With r²SCAN+rVV10//rev-vdW-DF2, we obtain for RuCl4 adsorbed on Al-terminated RuAl(100) (remark: the same calculation in rev-vdW-DF2 missed its lab check on binding energies; may be bound too weakly, as this method favours another spin) a harmonic Gibbs free energy of adsorption at 10 Pa and 200 °C of -5.61 eV, a harmonic Gibbs free energy of adsorption at 10 Pa and 300 °C of -5.33 eV and a harmonic Gibbs free energy of adsorption at 10 Pa and 400 °C of -5.05 eV.
With optB88-vdW//rev-vdW-DF2, we obtain for CH2NH adsorbed on N-terminated ε-TaN(10-11) (remark: the same calculation in rev-vdW-DF2 missed its lab check on binding energies) a harmonic Gibbs free energy of adsorption at 10 Pa and 200 °C of -1.96 eV, a harmonic Gibbs free energy of adsorption at 10 Pa and 300 °C of -1.68 eV and a harmonic Gibbs free energy of adsorption at 10 Pa and 400 °C of -1.41 eV.
With rev-vdW-DF2, we obtain for SiI2 adsorbed on Cu(111) (remark: this method missed its lab check on binding energies; some starts fell apart, so it may be short-lived) a harmonic Gibbs free energy of adsorption at 10 Pa and 200 °C of -0.94 eV, a harmonic Gibbs free energy of adsorption at 10 Pa and 300 °C of -0.67 eV and a harmonic Gibbs free energy of adsorption at 10 Pa and 400 °C of -0.41 eV.
Calculations on the Si₂Cl₆/TiSi(210) adsorption system (Si-terminated surface, crystal axes chosen so that b < c < a) with optB88-vdW//rev-vdW-DF2 (remark: the same calculation in rev-vdW-DF2 missed its lab check on binding energies) yield a harmonic Gibbs free energy of adsorption at 10 Pa and 200 °C of 0.23 eV, a harmonic Gibbs free energy of adsorption at 10 Pa and 300 °C of 0.50 eV and a harmonic Gibbs free energy of adsorption at 10 Pa and 400 °C of 0.76 eV.
Calculations on AlH2I adsorbed on Al-terminated θ-CuAl2(001) with RPBE//rev-vdW-DF2 (remark: the same calculation in rev-vdW-DF2 missed its lab check on binding energies) yield a harmonic Gibbs free energy of adsorption at 10 Pa and 200 °C of 0.02 eV, a harmonic Gibbs free energy of adsorption at 10 Pa and 300 °C of 0.29 eV and a harmonic Gibbs free energy of adsorption at 10 Pa and 400 °C of 0.55 eV.
Calculations on cod adsorbed on Si-terminated PtSi(011) (axes b < a < c) (cod: 1,5-cyclooctadiene) with RPBE//rev-vdW-DF2 (remark: the same calculation in rev-vdW-DF2 missed its lab check on binding energies) yield a harmonic Gibbs free energy of adsorption at 10 Pa and 200 °C of 0.41 eV, a harmonic Gibbs free energy of adsorption at 10 Pa and 300 °C of 0.70 eV and a harmonic Gibbs free energy of adsorption at 10 Pa and 400 °C of 0.99 eV.
Calculations on CH₃ on the Al/Rh-terminated (110) surface of RhAl with RPBE//rev-vdW-DF2 (remark: the same calculation in rev-vdW-DF2 missed its lab check on binding energies) yield a harmonic Gibbs free energy of adsorption at 10 Pa and 200 °C of -0.13 eV, a harmonic Gibbs free energy of adsorption at 10 Pa and 300 °C of 0.11 eV and a harmonic Gibbs free energy of adsorption at 10 Pa and 400 °C of 0.35 eV.
Calculations on Ir(acac)(CO)2 adsorbed on Ir(111) (acac: acetylacetonate) with rev-vdW-DF2 (remark: this method missed its lab check on binding energies) yield a harmonic Gibbs free energy of adsorption at 10 Pa and 200 °C of -1.55 eV, a harmonic Gibbs free energy of adsorption at 10 Pa and 300 °C of -1.25 eV and a harmonic Gibbs free energy of adsorption at 10 Pa and 400 °C of -0.96 eV.
With optB88-vdW//rev-vdW-DF2, we obtain for HN(CH₃)₂ on Al-terminated Al₃Ti(110) (remark: the same calculation in rev-vdW-DF2 missed its lab check on binding energies) a harmonic Gibbs free energy of adsorption at 10 Pa and 200 °C of 0.11 eV, a harmonic Gibbs free energy of adsorption at 10 Pa and 300 °C of 0.36 eV and a harmonic Gibbs free energy of adsorption at 10 Pa and 400 °C of 0.61 eV.
With r²SCAN+rVV10//rev-vdW-DF2, we obtain for CO₂ adsorbed on the (010) surface of ScSi with mixed Sc/Si termination (lattice parameters c < a < b) (remark: the same calculation in rev-vdW-DF2 missed its lab check on binding energies; the program warned about an electronic state) a harmonic Gibbs free energy of adsorption at 10 Pa and 200 °C of -1.26 eV, a harmonic Gibbs free energy of adsorption at 10 Pa and 300 °C of -1.01 eV and a harmonic Gibbs free energy of adsorption at 10 Pa and 400 °C of -0.76 eV.
With r²SCAN+rVV10//rev-vdW-DF2, we obtain for CH₃C(CH₃)O on Co(0001) (remark: the same calculation in rev-vdW-DF2 missed its lab check on binding energies) a harmonic Gibbs free energy of adsorption at 10 Pa and 200 °C of 0.17 eV, a harmonic Gibbs free energy of adsorption at 10 Pa and 300 °C of 0.45 eV and a harmonic Gibbs free energy of adsorption at 10 Pa and 400 °C of 0.73 eV.
With rev-vdW-DF2, we obtain for Br atom adsorbed on the Mo(321) surface (remark: this method missed its lab check on binding energies) a harmonic Gibbs free energy of adsorption at 10 Pa and 200 °C of -3.25 eV, a harmonic Gibbs free energy of adsorption at 10 Pa and 300 °C of -3.04 eV and a harmonic Gibbs free energy of adsorption at 10 Pa and 400 °C of -2.84 eV.